Task: estimate the DFT (r2SCAN) result for Pt7SnGe2 (I4/mmm).
Answer: bulk elastic modulus 209 GPa

Q: What does DFT (r2SCAN) give for Ca3Au4Ga4 (Immm)?
A: The C$_{abs}$/V of a small sphere in water (400–700 nm) is 20 μm²/μm³ and the C$_{abs}$/V of a small sphere in water (700–1350 nm) is 5.4 μm²/μm³.

Q: What does DFT (r2SCAN) give for tetragonal V$_2$Ni$_9$As (P4/mmm)?
A: The magnitude of C$_Q$(As) is 27.6 MHz and the highest ν$_{NQR}$(As) is 13.8 MHz.

Q: What does DFT (r2SCAN) give for Ca8Zn2P (C2/m)?
A: The net spin moment is 0.1 Bohr magnetons per atom.

Task: estimate the r²SCAN+rVV10 result for CdBiSb (P1) (remark: metallic, and in good metals electrons carry most of the heat).
Answer: bulk-to-shear modulus ratio 3.65, P-wave velocity V$_P$ 2.97 km/s, sound velocity v$_T$ (shear mode) 1.33 km/s, average sound speed v$_{avg}$ 1.50 km/s, Debye temperature 147 K and minimum phonon thermal conductivity 0.34 W/(m·K)

Q: What does DFT (r2SCAN) give for tetragonal Zr$_{10}$AlSnSb$_4$ (I422)?
A: The zirconium 4d density of states at the Fermi energy per eV per zirconium atom is 0.82, the aluminum 3p density of states at the Fermi energy per eV per aluminum atom is 0.10, the tin 5s density of states at the Fermi energy per eV per tin atom is 0.005, the tin 5p density of states at the Fermi energy per eV per tin atom is 0.10, the antimony 5s density of states at the Fermi energy per eV per antimony atom is 0.009 and the antimony 5p density of states at the Fermi energy per eV per antimony atom is 0.076.

Task: estimate the DFT (r2SCAN) result for hexagonal PdSn (P6$_3$/mmc).
Answer: principal component of the electric field gradient at the palladium site -7.21 ×10²¹ V/m², η of the EFG at Pd 0.00, magnitude of C$_Q$(Pd) 115 MHz, highest ν$_{NQR}$(Pd) 34.5 MHz, principal component of the electric field gradient at the tin site 6.97 ×10²¹ V/m² and η of the EFG at Sn 0.00

Q: What does DFT (r2SCAN) give for trigonal Li$_6$CeU$_2$N$_6$ (P$\bar{3}$)?
A: The principal component of the electric field gradient at the lithium site is 0.26 ×10²¹ V/m², the η of the EFG at Li is 0.51, the magnitude of C$_Q$(Li) is 0.256 MHz, the highest ν$_{NQR}$(Li) is 0.133 MHz, the principal component of the electric field gradient at the nitrogen site is -0.88 ×10²¹ V/m² and the η of the EFG at N is 0.84.

Q: What does r²SCAN+rVV10 give for monoclinic Ga$_2$TeSe$_2$ (Cc)?
A: The CBM effective mass is 0.20 m_0.

Q: What does DFT (r2SCAN) give for hexagonal LaCuZn$_3$ (P6$_3$/mmc)?
A: The Im ε$_{inter}$ at ħω = 0.5 eV is 61, the Im ε$_{inter}$ at ħω = 0.75 eV is 55, the Im ε$_{inter}$ at ħω = 1 eV is 43, the Im ε$_{inter}$ at ħω = 1.25 eV is 38, the Im ε$_{inter}$ at ħω = 1.5 eV is 28 and the Im ε$_{inter}$ at ħω = 2 eV is 18.

Task: estimate the r²SCAN+U+rVV10 result for triclinic K$_2$GaTiCl$_6$ (P$\bar{1}$).
Answer: electron effective mass at 6° from [01$\bar{1}$] 5.2 m_0 and electron effective mass at 7° from [011] 14 m_0

Q: What does r²SCAN+rVV10 give for monoclinic NaIn$_2$NpCl$_6$ (C2/m)?
A: The E above hull is 66 meV per atom, the cohesive energy is 3.70 eV per atom, the crystal density is 3.97 g/cc and the ΔH$_f$ (incl. SOC) is -1.756 eV per atom.

Q: What does r²SCAN+rVV10 give for orthorhombic RbYbSiS$_4$ (P2$_1$2$_1$2$_1$)?
A: The heat of formation is -1.5 eV per atom.

Q: What does DFT (r2SCAN) give for monoclinic Yb$_6$Cl$_{13}$ (C2/c)?
A: The Fermi-level density of states is 1.08 per eV per atom.

Q: What does DFT (r2SCAN) give for tetragonal Ni$_5$Cu$_2$Sb (I4/mmm)?
A: The nearest-neighbour Ni–Cu distance is 2.45 angstrom, the nearest-neighbour spacing d(Ni–Ni) is 2.57 angstrom and the nearest-neighbour Ni–Sb distance is 2.57 angstrom.

Q: What does DFT (r2SCAN) give for hexagonal Y$_3$Mg$_3$Ag$_2$Al (P$\bar{6}$2m)?
A: The 4d orbital population per Y atom (occupied states) is 2.2, the Y 4d-band center vs. E$_F$ (occupied states) is -1.56 eV, the 4d orbital population per Ag atom (occupied states) is 9.7, the Ag 4d-band center vs. E$_F$ (occupied states) is -5.26 eV, the 3p orbital population per Al atom (occupied states) is 3.3 and the Al 3p-band center vs. E$_F$ (occupied states) is -2.02 eV.